DFT results

Q: What does r2SCAN+rVV10 give for nickel titanium telluride (NiTiTe3) (P6_3mc) (remark: the magnetic order is undecided)?
A: The net magnetization is 0.00 Bohr magnetons per atom.

Q: What does r2SCANh give for copper titanium telluride (Cu4TiTe4) (P-43m)?
A: The net magnetization is 0.00 Bohr magnetons per atom.

Q: What does HSEsol give for mercury zinc oxide (HgZn6O7) (R3)?
A: The net magnetization is 0.00 Bohr magnetons per atom.

Q: What does r2SCAN give for intermetallic Pt5Cd3 (Cmmm)?
A: The net magnetization is 0.00 Bohr magnetons per atom.